Computed values

According to HSE06, a vacant Si site near the boundary between Al₂O₃ and a Si(001) substrate (Si side of interface 1 (upper Si(001) face adjoining Al₂O₃), depth 4.6 Å, site with 4 Si neighbors) (remark: one site in one model; shallow levels aren't counted; the defect moves or rebonds away from this site; a nearby site is lower; a lower state of another sort isn't counted; includes a wider rearrangement of the stack) has a stable charge state q for EF = EV (Si) of 0.00 e and a stable charge state at the Si CBM of -2 e. According to TASK, near-interface N_Si in the HfO₂/Si(001) system (at a depth of 8.2 Å in Si, measured from interface 2 between its lower (001) face and HfO₂) (remark: one site in one model; shallow levels aren't counted) has a stable charge state q for EF = EV (Si) of 1 e and a stable charge state at the Si CBM of -1 e. At the HSE06 level, a vacant Si site near the boundary between Si₂N₂O and a Si(001) substrate (7.8 Å from interface 1 into the Si, bonded to 4 Si atoms) (remark: one site in one model; shallow levels aren't counted; a nearby site is lower; a lower state of another sort isn't counted) shows a stable charge state q for EF = EV (Si) of 1 e and a stable charge state at the Si CBM of -2 e. According to TASK, phosphorus substituting for silicon with added hydrogen close to the interface between HfSiO₄ and Si(001) (3.2 Å into the silicon from its upper (001) interface with HfSiO₄ (interface 1)) (remark: one site in one model; shallow levels aren't counted; its depth differs with its charge) has a stable charge state q for EF = EV (Si) of 2 e and a stable charge state at the Si CBM of 0.00 e.